MgAl5 (P2/m) / PBE / mean bond length between the Mg site and its 12 nearest neighbours: 2.927 angstrom